With HSE06, we obtain for Mo at the In position (MoIn) in bixbyite In2O3 (charge +1, spin 1, on the In site with 6 O at a mean 2.19 Å, about C2 symmetry, nucleus: In with 6 O at 2.13 to 2.28 Å, 3.85 Å from the atom with the most spin, mean of 2 alike) (remark: rough, as it's sensitive to the k-mesh; the isotropic part lacks core polarization) an isotropic ¹¹⁵In hyperfine coupling a of 21.7 MHz and an axial ¹¹⁵In hyperfine coupling b (A∥ = a + 2b) of 0.96 MHz.